DFT results

formula	symmetry	functional	result
monoclinic TaLiAs$_2$O$_6$	C2, #5	DFT-r2SCAN	energy above the convex hull 75 meV/atom; E$_{coh}$ 5.26 eV per atom; density ρ 5.23 g/cc; DFT+SOC formation energy -2.028 eV per atom
MnRuIrGe	F-43m	DFT-r2SCAN	electron occupation of the 4s subshell per germanium atom 1.3; centroid of the occupied Ge 4s PDOS (E$_F$ = 0) -10.35 eV; electron occupation of the 4p subshell per germanium atom 2.9; centroid of the occupied Ge 4p PDOS (E$_F$ = 0) -5.15 eV